compound; space group; case; theory; remark; result
tetragonal NbP; I4_1md; freestanding 1.71-nm-diameter nanowire oriented along the [100] direction, 48 atoms per repeat, as Nb24P24; r²SCAN; magnetic here, unlike the bulk, perhaps spuriously; "average bond length change upon relaxation from the ideal cut -0.7 %; maximum transverse internuclear separation d_max in the wire 16.5 angstrom"
hexagonal BN; -; nearest-neighbor Be(B)–C(B) pair, at the measured lattice, charge -1, spin 1/2, about Cs symmetry; DD-PBE0 on HSE06 geometries; -; "summed spin population Σρ(B) 0.35 electrons; summed spin population Σρ(Be) 0.01 electrons; summed spin population Σρ(C) 0.51 electrons; summed spin population Σρ(N) 0.13 electrons"
amorphous Si40O70 cell representing SiOₓ at x = 1.75; -; reaction Si-O + HBr → Si-Br + H-O of one molecule with one Si-O bond, at one 1.64 Å bond picked for a low product, with the attacked Si bonded to 4 O, and the leaving O to 2 Si at an angle of 128° to the bond, before the molecule comes; r²SCAN+rVV10; the glass is a bond-switching model; "net Bader charge of the silicon atom under attack 3.26 e; net Bader charge on the departing O -1.64 e"
amorphous phase of In-Ga-Zn-O with 1:4:1 cation stoichiometry; -; "Ga atom (neighbours O at 1.81, 1.85, 1.86 and 1.89 Å; nearest metal In at 2.94 Å; 2.14 Å from the defect) at an O vacancy (charge +2; the missing O was bonded to 2 Ga and 1 Zn; nearest metals Ga at 2.1 Å, Ga at 2.4 Å, Ga at 2.8 Å, Ga at 3.0 Å and Zn at 3.2 Å)"; HSE06 on r²SCAN geometries; "such values missed their lab check; a learned potential made the glass"; "⁷¹Ga quadrupole coupling constant (C_Q) 5.7 MHz; asymmetry parameter η of the electric field gradient tensor 0.17"